With GGA-PBEsol, we obtain for Ca4Sc6O13 (space group I-43m) a volume of 18 Å3/atom.

With r²SCAN, we obtain for Ti6PdPt (space group No. 200) a volume of 16 Å3/atom.

Calculations on La3As2Te (space group No. 71) with HISS yield a volume of 31 Å3/atom.

Calculations on Zn2SSe (space group No. 156) (under biaxial strain of +1% in the (0001) plane) with OFR2 yield a volume of 21 Å3/atom.